HISS predicts that Si-site vanadium in beta-N4Si3 (P63/m, No. 176) (total magnetic moment 1 μB for q = 0 and 2 μB for q = -1) (remark: such barriers missed their lab check, and real ones can be far lower) has a Marcus electron-capture barrier, q = 0 of 2.45 eV, an Eb,p (classical, CC diagram, q = -1 before capture) of 1.17 eV and an Eb (Marcus), hole capture, q = -1 of 1.05 eV. DD-r2SCAN gives O-site C (C_{O}) in low quartz (O2Si) (μ_tot(q = +1) = 1 μB, μ_tot(q = 0) = 2 μB, q = 0 in a metastable atomic configuration) (remark: one charge is never the lowest (negative U); one vibration describes it poorly; the carrier changes its orbital on the way; such barriers missed their lab check, and real ones can be far lower) a Marcus electron-capture barrier, q = +1 of 0.12 eV. DD-r2SCAN predicts that Ga on the N site (Ga_{N}) in wurtzite GaN (total magnetic moment 0 μB for q = +4 and 1 μB for q = +3) (remark: one charge is never the lowest (negative U); such barriers missed their lab check, and real ones can be far lower) has a Marcus electron-capture barrier, q = +4 of 1.12 eV, an Eb,p (classical, CC diagram, q = +3 before capture) of 0.10 eV and an Eb (Marcus), hole capture, q = +3 of 0.07 eV. r²SCAN gives Ga-site Ir (Ir_{Ga}) in GaInO4Zn (P2/m, No. 10) (no cation disorder, net spin moment per supercell 1 μB in charge state +1 and 2 μB in charge state 0) (remark: from an extrapolated curve; such barriers missed their lab check, and real ones can be far lower) a Marcus electron-capture barrier, q = +1 of 0.09 eV and an Eb (Marcus), hole capture, q = 0 of 0.04 eV. HSE06 gives the Ag–H complex (Ag_{Si}–H_{i}) in c-Si (total magnetic moment 2 μB for q = 0 and 1 μB for q = -1) (remark: the spin is unsure; such barriers missed their lab check, and real ones can be far lower) a Marcus electron-capture barrier, q = 0 of 0.10 eV and an Eb (Marcus), hole capture, q = -1 of 0.66 eV. HISS gives Ga on P's site in zinc-blende InP (F-43m) (net spin 2 μB at charge 0 and 1 μB at charge -1) (remark: the spin is unsure; the carrier changes its orbital on the way; such barriers missed their lab check, and real ones can be far lower) a Marcus electron-capture barrier, q = 0 of 0.20 eV and an Eb (Marcus), hole capture, q = -1 of 0.36 eV. r²SCAN gives Ir on Al's site in α-Al2O3 (R-3c) (net spin 2 μB at charge -2 and 1 μB at charge -3) (remark: one charge is never the lowest (negative U); the spin is unsure; one vibration describes it poorly; from an extrapolated curve; such barriers missed their lab check, and real ones can be far lower) a Marcus electron-capture barrier, q = -2 of 0.27 eV and an Eb (Marcus), hole capture, q = -3 of 1.04 eV. HISS predicts that Hf-site Cu (Cu_{Hf}) in m-HfO2 (μ_tot(q = -1) = 2 μB, μ_tot(q = -2) = 1 μB, q = -1 in a metastable atomic configuration) (remark: the host also self-traps holes; such barriers missed their lab check, and real ones can be far lower) has an Eb (Marcus), hole capture, q = -2 of 0.02 eV. HSE06 predicts that the C–vacancy complex (C_{Si}–V_{Si}) in zinc-blende GeSi (F-43m, No. 216) (atomically ordered alloy, net magnetization 0 μB/cell (q = 0), 1 μB/cell (q = -1)) (remark: the same atoms are lower as another defect; the spin is unsure; the carrier changes its orbital on the way; such barriers missed their lab check, and real ones can be far lower) has a Marcus electron-capture barrier, q = 0 of 0.34 eV. HSE06 gives N-site Ge (Ge_{N}) in wurtzite AlN (P63mc, No. 186) (total magnetic moment 1 μB for q = +4 and 2 μB for q = +3) (remark: one charge is never the lowest (negative U); an unsure charge correction; such barriers missed their lab check, and real ones can be far lower) a Marcus electron-capture barrier, q = +4 of 2.15 eV, an Eb,p (classical, CC diagram, q = +3 before capture) of 0.02 eV and an Eb (Marcus), hole capture, q = +3 of 0.08 eV. DD-r2SCAN predicts that substitutional Se (Se_{Ge}) in Ge-I (total magnetic moment 1 μB for q = +1 and 0 μB for q = 0) (remark: such barriers missed their lab check, and real ones can be far lower) has a Marcus electron-capture barrier, q = +1 of 1.14 eV. DD-r2SCAN predicts that Si-site Nb (Nb_{Si}) in 4H-CSi (P63mc, No. 186) (quasi-cubic Si site, spin moment 0 μB in charge state +1 and 1 μB in charge state 0) (remark: such barriers missed their lab check, and real ones can be far lower) has a Marcus electron-capture barrier, q = +1 of 0.59 eV, an Eb,p (classical, CC diagram, q = 0 before capture) of 2.39 eV and an Eb (Marcus), hole capture, q = 0 of 2.38 eV. HISS predicts that O-site P (P_{O}) in bixbyite In2O3 (total magnetic moment 1 μB for q = +4 and 0 μB for q = +3) (remark: it has rearranged away from the named sites; one charge is never the lowest (negative U); one vibration describes it poorly; such barriers missed their lab check, and real ones can be far lower) has a Marcus electron-capture barrier, q = +4 of 0.05 eV. r²SCAN gives Zr-site Rh (Rh_{Zr}) in monoclinic O2Zr (P21/c, No. 14) (μ_tot(q = -4) = 1 μB, μ_tot(q = -5) = 0 μB, q = -5 in a metastable atomic configuration) (remark: one charge is never the lowest (negative U); it has rearranged away from the named sites; one vibration describes it poorly; one charge would lose its carrier to a band; other motions may carry the capture; the host also self-traps holes; from an extrapolated curve; such barriers missed their lab check, and real ones can be far lower) an Eb (Marcus), hole capture, q = -5 of 1.32 eV. r²SCAN gives Hg on Ga's site in β-Ga2O3 (C2/m) (on the Ga site with 6 O neighbours at a mean 2.00 Å, net spin 1 μB at charge 0 and 0 μB at charge -1) (remark: the host also self-traps holes; such barriers missed their lab check, and real ones can be far lower) an Eb (Marcus), hole capture, q = -1 of 0.01 eV. r²SCAN predicts that a missing N atom (V_{N}) in sinoite (N2OSi2) (total magnetic moment 0 μB for q = +3 and 1 μB for q = +2) (remark: the same atoms are lower as another defect; one charge is never the lowest (negative U); one vibration describes it poorly; from an extrapolated curve; such barriers missed their lab check, and real ones can be far lower) has a Marcus electron-capture barrier, q = +3 of 1.19 eV and an Eb (Marcus), hole capture, q = +2 of 0.55 eV. DD-r2SCAN predicts that La-site Mn (Mn_{La}) in hexagonal La2O3 (μ_tot(q = +1) = 3 μB, μ_tot(q = 0) = 4 μB, q = +1 in a metastable atomic configuration) (remark: one charge is never the lowest (negative U); may be a broken-symmetry spin state; the host also self-traps holes; such barriers missed their lab check, and real ones can be far lower) has an Eb (Marcus), hole capture, q = 0 of 0.00 eV. DD-r2SCAN predicts that Hf-site Pt (Pt_{Hf}) in HfO4Zr (Pc, No. 7) (total magnetic moment 1 μB for q = +1 and 0 μB for q = 0) (remark: the host also self-traps holes; such barriers missed their lab check, and real ones can be far lower) has an Eb (Marcus), hole capture, q = 0 of 0.03 eV.